At the GGA-PBEsol level, HfTi5Si4 in P4/m shows a volume of 15 Å³/atom. According to r2SCAN+SOC, Ta5Nb3N6 in C2/m has a volume of 12 Å³/atom. According to r²SCAN, SrCu2O4 in I4_1/a (+3.6% [110]/[001] shear strain) has an energy relative to the unstrained cell of 2.365 meV/atom and a shear stress of 1.726 GPa. According to HSE, Zr2Hf2PtSe10 in P3m1 has a calculated smallest direct gap of 1.563 eV. At the PBE+U level, CaSb2VO6 in R3 shows a formation energy of -2.2 eV/atom. At the rVV10 level, In3PAs2 in Immm shows a volume of 24 Å³/atom. According to B1WC, Y2ScGaO6 in R-3 has a calculated band gap of 6.0 eV. At the r²SCAN level, TaNb2Ni2Al7 in Cm (at p = 8 GPa) shows a lattice constant a of 13.32 Å, a lattice constant b of 5.313 Å, a lattice constant c of 4.844 Å, a density of 6.533 g/cm³, a mean distance to the nearest neighbour of 2.612 Å and a shortest distance from Ta to its first shell of neighbours of 2.661 Å.